a-InGaZnO<sub>4</sub> (cooling rate 3 K/ps), In atom (bonded to 6 O; 3.59 Å from the defect) at an O vacancy (charge +2; the missing O was bonded to 1 In, 1 Ga and 1 Zn; nearest metals Zn at 2.2 Å, Ga at 2.5 Å, In at 2.7 Å, Ga at 3.2 Å and In at 3.4 Å) by DFT-r2SCAN (remark: not checked against measurements; a learned potential made the glass; without the cell's charged background, about 0.2 eV higher per unit of positive charge; with the core hole its sign may differ) → In 1s XPS binding energy shift (initial-state approximation) referenced to the mean of all In sites in the defect-free film 0.64 eV, In 1s binding energy shift without final-state effects, relative to the same atom in the absence of the defect 0.16 eV